First-principles data

At the r2SCAN level, Pb6S5Te in C2/m (remark: doubtful) shows a directionally averaged hole effective mass (harmonic mean) of 0.148 mₑ.

At the optB88-vdW level, hexagonal YHBrI in P63mc, No. 186 shows a directionally averaged hole effective mass (harmonic mean) of 1.001 mₑ.